{"formula": "Cd1 Pb1 Se2 Sn2 Te2", "sg": "#47", "xc": "DFT (PBEsol)", "mean atomic volume [Å^3/atom]": 28}